Computed values

- NiAs-type MgTe [P63/mmc], +0.5% uniaxial strain along [1-100]: HLE17 harmonic average of the effective mass of holes over crystal directions 0.389 mₑ
- NiWO4 [P2/c], +4.5% uniaxial strain along [010]: DFT (r2SCAN) (remark: doubtful) harmonic average of the effective mass of holes over crystal directions 1.083 mₑ
- KTlCdSnTe4 [I222]: DFT (r2SCAN) harmonic average of the effective mass of holes over crystal directions 0.664 mₑ, arithmetic mean of the Voigt and Reuss shear moduli 12.17 GPa, E_VRH 30.54 GPa, Poisson's ratio (Voigt–Reuss–Hill average) 0.255, speed of sound (longitudinal, polycrystalline) 2.494 km s⁻¹
- orthorhombic cesium magnesium cadmium arsenide (CsMg₃CdAs₃) [Pmm2, no. 25]: WC harmonic average of the effective mass of holes over crystal directions 0.373 mₑ
- MgIn2SiO6 [R-3], on the lattice of MgY2SiO6: optB88-vdW harmonic average of the effective mass of holes over crystal directions 2.218 mₑ
- HP-clinoenstatite magnesium metasilicate, +2% (100) biaxial strain, out-of-plane dimension fixed: DFT (r2SCAN) (remark: doubtful) harmonic average of the effective mass of holes over crystal directions 2.743 mₑ
- monoclinic Pb₂Si₃O₈ [C2/m, no. 12]: DFT-PBEsol harmonic average of the effective mass of holes over crystal directions 1.258 mₑ
- hexagonal platinum(IV) sulfide [P6₃mc, no. 186], at the lattice parameters of PbS₂: SCAN harmonic average of the effective mass of holes over crystal directions 1.019 mₑ
- zinc-blende GaN [F-43m]: DFT-PBEsol harmonic average of the effective mass of holes over crystal directions 0.355 mₑ [experiment: GaN (hexagonal, P63mc): hole mass = 0.8 m_e (300 K)]
- rhombohedral Cs₃K₂AuBi₂ intermetallic [R3̄m, no. 166]: DFT (r2SCAN) harmonic average of the effective mass of holes over crystal directions 0.885 mₑ
- trigonal nickel platinum oxide (NiPtO₄) [P3̄m1, no. 164], -3% uniaxial strain parallel to [0001]: r²SCAN+rVV10 harmonic average of the effective mass of holes over crystal directions 2.344 mₑ, total energy per atom referenced to zero strain 1.476 meV atom⁻¹, uniaxial normal stress (compression negative) -1.559 GPa
- monoclinic TCNE [P2₁/c, no. 14], (010)-plane biaxial strain: +1.6%: rev-vdW-DF2 (remark: doubtful) harmonic average of the effective mass of holes over crystal directions 2.199 mₑ
- triclinic C₁₀H₁₆N₂O₈Pd [P1, no. 1]: rVV10 (remark: doubtful) harmonic average of the effective mass of holes over crystal directions 8.979 mₑ
- zinc blende cadmium sulphide, +1% uniaxial strain parallel to [110]: DFT-PBEsol harmonic average of the effective mass of holes over crystal directions 0.294 mₑ, total energy per atom referenced to zero strain 0.385 meV atom⁻¹, uniaxial normal stress (compression negative) 0.499 GPa [experiment: unstrained CdS (wurtzite, zincblende): hole mass = 0.8 m_e (300 K)]
- Ba2CrNbO6 [Fm-3m], +1.6% uniaxial strain along [111]: WC (remark: not the ground state; doubtful) harmonic average of the effective mass of holes over crystal directions 2.801 mₑ
- rhombohedral lutetium(III) sulfide [R3̄m, no. 166], +2% (0001) biaxial strain, out-of-plane dimension fixed: r²SCAN+rVV10 harmonic average of the effective mass of holes over crystal directions 0.880 mₑ